DFT results

r2SCAN meta-GGA gives hexagonal Sc₃Hf₂Si₃ (space group P6₃/mcm, No. 193) an enthalpy of formation of -0.76 eV per atom.
r²SCAN+rVV10 predicts that orthorhombic ScZrBi₂ (space group Pmma, No. 51) has an enthalpy of formation of -0.66 eV per atom.
r2SCAN meta-GGA gives tetragonal MnGaN₂ (space group P4̄m2, No. 115) an enthalpy of formation of -0.44 eV per atom.
r2SCAN meta-GGA predicts that triclinic Nb₈O₇N₉ (space group P1, No. 1) has an enthalpy of formation of -1.79 eV per atom.
r2SCAN meta-GGA predicts that monoclinic Sr₃Pb₂SnTe₆ (space group C2/m, No. 12) has an enthalpy of formation of -1.20 eV per atom.
r2SCAN meta-GGA predicts that Al3Ti8N7 (space group R-3m) has an enthalpy of formation of -1.60 eV per atom.
r2SCAN meta-GGA gives TaGaAs (space group P4/nmm) an enthalpy of formation of -0.39 eV per atom.
r²SCAN+rVV10 gives Mg2SiO4 (space group Fd-3m) an enthalpy of formation of -3.08 eV per atom. Experiment gives it a formation enthalpy of -513.3 kcal/mol (spinel, 298 K).
r²SCAN+rVV10 gives tetragonal KGaSb₄Si₂Se₁₂ (space group P4̄2c, No. 112) an enthalpy of formation of -0.48 eV per atom.
r²SCAN+rVV10 predicts that Tl2CuVSe4 (space group C2) has an enthalpy of formation of -0.59 eV per atom.
r2SCAN meta-GGA predicts that trigonal V₅S₈ (space group P3m1, No. 156) has an enthalpy of formation of -1.17 eV per atom.
HSEsol gives monoclinic Cs₂ThSe₃ (space group P2₁/m, No. 11) an enthalpy of formation of -1.74 eV per atom.
r2SCAN meta-GGA gives tetragonal Li₂ScGe₂ (space group I4/mmm, No. 139) an enthalpy of formation of -0.54 eV per atom.
r²SCAN+rVV10 gives BiVS3 (space group Pnma) an enthalpy of formation of -0.84 eV per atom.
r2SCAN meta-GGA predicts that tetragonal RbHf₂N₃ (space group I4/mmm, No. 139) has an enthalpy of formation of -1.54 eV per atom.
r2SCAN meta-GGA gives orthorhombic RbCuTe (space group Cmcm, No. 63) an enthalpy of formation of -0.61 eV per atom.
DFT (PBEsol) gives tetragonal Ta₂Te (space group P4/nmm, No. 129) an enthalpy of formation of -0.23 eV per atom.
r²SCAN+rVV10 predicts that orthorhombic Li₂SiS₃ (space group Cmc2₁, No. 36) has an enthalpy of formation of -1.21 eV per atom.
r2SCAN meta-GGA predicts that trigonal Sc₆Zr₂WC₈ (space group P3̄1m, No. 162) has an enthalpy of formation of -0.64 eV per atom.
r2SCAN meta-GGA predicts that Ba3Cu4Si2 (space group P-62m) has an enthalpy of formation of -0.20 eV per atom.
r²SCAN+rVV10 gives trigonal Al₃SbTe₃ (space group P3̄m1, No. 164) an enthalpy of formation of -0.37 eV per atom.
r2SCAN meta-GGA gives tetragonal BaIr₂Ga₄Ge (space group I4/mcm, No. 140) an enthalpy of formation of -0.20 eV per atom.
r2SCAN meta-GGA predicts that Chevrel-phase NiMo₆Te₈ (space group P1̄, No. 2) has an enthalpy of formation of -0.19 eV per atom.
HSE06 hybrid DFT predicts that Sr15PdTi16O48 (space group I4mm) has an enthalpy of formation of -3.19 eV per atom.